Q: What does DFT (PBEsol) give for Li2GaAlO4 (P-3m1)?
A: The conduction-band effective mass is 0.39 m_0.

Q: What does r2SCAN+rVV10 give for YSc2AlN4 (Cm) (+0.75% biaxial strain in the (100) plane)?
A: The conduction-band effective mass is 0.31 m_0.

Q: What does DFT (PBE) give for PbHgS2 (P-4m2)?
A: The conduction-band effective mass is 0.29 m_0.

Q: What does DFT (PBEsol) give for GaSc3O6 (R3) (-1% biaxial strain in the (0001) plane)?
A: The conduction-band effective mass is 1.68 m_0.

Q: What does DFT (LDA) give for Al2TeSe (R3m) (remark: doubtful)?
A: The conduction-band effective mass is 0.37 m_0.

Task: estimate the DFT (r2SCAN) result for KAu3S2 (C2/m) (+2.25% uniaxial strain along [001], other dimensions held).
Answer: conduction-band effective mass 0.37 m_0

Task: estimate the AM05 result for Pb3SnTi2O9 (Cmmm) (remark: doubtful).
Answer: conduction-band effective mass 1.21 m_0

Q: What does r2SCAN+D3(BJ)-ATM give for Zn5S3Se2 (R3m) (at 3 GPa)?
A: The conduction-band effective mass is 0.18 m_0.

Q: What does GFN1-xTB (tight binding) give for Mo2SSe3 (P3m1) (+1.2% uniaxial strain along [0001]) (remark: doubtful: it relaxed to a cell whose proportions differ from the given one's by over 8%)?
A: The conduction-band effective mass is 0.89 m_0.

Q: What does LDA+U give for spinel MnGa2O4?
A: The conduction-band effective mass is 0.27 m_0.

Task: estimate the DFT (PBE) result for Cd5ZnS6 (C2/m).
Answer: conduction-band effective mass 0.37 m_0

Q: What does DFT (PBE) give for BiTaO4 (Cmc2_1) (+0.75% uniaxial strain along [100])?
A: The conduction-band effective mass is 0.83 m_0.

Q: What does DFT (r2SCAN) give for orthorhombic perovskite NaMgF3?
A: The conduction-band effective mass is 0.55 m_0.

Task: estimate the DFT (LDA) result for Hg2BrI (I4mm) (+3% biaxial strain in the (110) plane).
Answer: conduction-band effective mass 0.30 m_0

Q: What does PBE+D3(BJ) give for SnGeSiN4 (Cm)?
A: The conduction-band effective mass is 0.27 m_0.

Task: estimate the DFT (r2SCAN) result for LaScS3 (P3m1).
Answer: conduction-band effective mass 1.56 m_0